{"formula": "fluorinated m-HfO2(-111) at a coverage of 18.3 F atoms nm⁻²", "case": "surface Hf atom (bonded to 5 F and 2 O, and to Cl of the adsorbate; 1.0 Å below the adsorbate-free surface's top heavy atom) beside intact adsorbed TaCl5, surface coverage 0.76 nm⁻²", "xc": "r2SCAN ΔSCF on r2SCAN+rVV10 geometries", "remark": "its lab check passed, but had no case like this; the surface is metastable, as it has a lower form; partly dissociated, with a bond stretched by over 18%; a bond of the surface opens; less sure, as electrons probably drifted into a level that the hole pulls down; less sure for a transition metal in a compound", "Hf 4f7/2 BE shift from the substrate signal [eV]": 1.93, "final-state (screening) contribution to the Hf 4f7/2 binding energy shift from the substrate line [eV]": 0.26}